Simulation summary

PBEsol gives defect chalcopyrite cadmium gallium telluride a hole effective mass (harmonic mean over directions) of 0.195 m0. PBEsol gives Cd1 Mg1 S3 Zn1 (P3m1) (remark: doubtful) a hole effective mass (harmonic mean over directions) of 0.676 m0. r2SCAN predicts that Rb2NaInF6 (Fm-3m) (remark: doubtful) has a hole effective mass (harmonic mean over directions) of 3.269 m0. PBEsol gives lithium niobite (LiNbO2) (biaxially strained by +3% in the (0001) plane, cell otherwise fixed) a hole effective mass (harmonic mean over directions) of 0.575 m0, an E_strain of 27.03 meV atom⁻¹ and a mean in-plane stress σ∥ (positive = tensile) of 15.00 GPa. r2SCAN gives In2 N4 Sc1 Y1 (Pm) a hole effective mass (harmonic mean over directions) of 0.646 m0. revPBE predicts that Bi2 Mg1 O6 Ti1 (R-3) has a hole effective mass (harmonic mean over directions) of 1.146 m0. PBE+D3(BJ) gives Ag5 Br1 Cl4 (I4/mmm) a hole effective mass (harmonic mean over directions) of 0.503 m0. r2SCAN predicts that ZnNaAgSnSe4 (C2) (at 2 GPa) has a hole effective mass (harmonic mean over directions) of 0.702 m0. LDA gives 1T-HfS2 (P-3m1) (-1% uniaxial strain along [1-100]) a hole effective mass (harmonic mean over directions) of 0.616 m0. PBEsol gives zirconium titanate (P2/c) (+2% isotropic strain within the (010) plane) (remark: doubtful) a hole effective mass (harmonic mean over directions) of 1.775 m0. PBEsol predicts that Mg4Te3Se (P-43m) has a hole effective mass (harmonic mean over directions) of 0.418 m0. PBE gives Zn4S3Se (P3m1) (-2% biaxial strain in the (0001) plane) a hole effective mass (harmonic mean over directions) of 0.388 m0, an E_strain of 7.917 meV atom⁻¹ and a mean in-plane stress σ∥ (positive = tensile) of -2.902 GPa. PBE predicts that rhombohedral BiAlO3 (R3c) has a hole effective mass (harmonic mean over directions) of 1.792 m0. r2SCAN gives cubic aluminium nitride (F-43m) (remark: doubtful) a hole effective mass (harmonic mean over directions) of 0.682 m0. PBE+D3(BJ) predicts that PbSiCl6 (P312) (+0.75% shear strain between [11-20] and [0001]) (remark: doubtful) has a hole effective mass (harmonic mean over directions) of 2.760 m0. SCAN predicts that KBaZrNbO6 (F-43m) (+0.8% biaxial strain in the (001) plane) (remark: doubtful) has a hole effective mass (harmonic mean over directions) of 1.414 m0. PBEsol predicts that HfZrSnO6 (P3m1) (at 10 GPa) has a hole effective mass (harmonic mean over directions) of 0.966 m0. PBE+D3(BJ) gives dipotassium sodium aluminum hexafluoride (Fm-3m) (-2% isotropic strain within the (111) plane) (remark: doubtful) a hole effective mass (harmonic mean over directions) of 3.525 m0. r2SCAN+rVV10 predicts that Ga1 In1 N5 Y3 (R3m) has a hole effective mass (harmonic mean over directions) of 0.676 m0. GLLB-SC predicts that Ge5 N8 Si1 (F-43m) (-3% isotropic strain within the (001) plane) (remark: doubtful) has a hole effective mass (harmonic mean over directions) of 0.739 m0. r2SCAN predicts that Al1 Ga1 O6 Sc2 (R3) (remark: doubtful) has a hole effective mass (harmonic mean over directions) of 1.970 m0. PBEsol gives Hf1 O6 Sr2 Ti1 (Fm-3m) (+2.4% isotropic strain within the (001) plane) a hole effective mass (harmonic mean over directions) of 1.226 m0, an E_strain of 16.36 meV atom⁻¹ and a mean in-plane stress σ∥ (positive = tensile) of 8.395 GPa. GLLB-SC gives Na3SbS4 (I-43m) a hole effective mass (harmonic mean over directions) of 1.109 m0. r2SCAN+D3(BJ)-ATM gives InAlMgO4 (R3m) (+3% shear strain between [11-20] and [0001]) (remark: doubtful) a hole effective mass (harmonic mean over directions) of 2.286 m0. PBE predicts that Ge1 O4 Ti1 (P-421m) (-1.6% isotropic strain within the (001) plane) has a hole effective mass (harmonic mean over directions) of 1.643 m0, an E_strain of 5.868 meV atom⁻¹ and a mean in-plane stress σ∥ (positive = tensile) of -5.532 GPa. BLYP gives tungstia (P1) (-1.5% isotropic strain within the (001) plane) a hole effective mass (harmonic mean over directions) of 2.606 m0. PBEsol gives Ba1 Hf2 O6 Sr1 (P4/mmm) (-1.5% isotropic strain within the (110) plane) a hole effective mass (harmonic mean over directions) of 1.176 m0, an E_strain of 7.387 meV atom⁻¹ and a mean in-plane stress σ∥ (positive = tensile) of -5.543 GPa. MS2 predicts that a two-dimensional structure of Ca1 H2 O2 (using the CdH2O2 cell parameters) has a hole effective mass (harmonic mean over directions) of 1.315 m0. r2SCAN predicts that Ga4 In1 N5 (R3m) has a hole effective mass (harmonic mean over directions) of 0.439 m0. PBEsol gives Mg1 Te3 Zn2 (P63mc) (using the CdZn2Te3 cell parameters) a hole effective mass (harmonic mean over directions) of 0.258 m0. rSCAN predicts that NaCrP2S7 (C2) (remark: doubtful) has a hole effective mass (harmonic mean over directions) of 3.755 m0. rVV10 predicts that Al1 B3 N4 (Amm2) (remark: doubtful) has a hole effective mass (harmonic mean over directions) of 1.331 m0.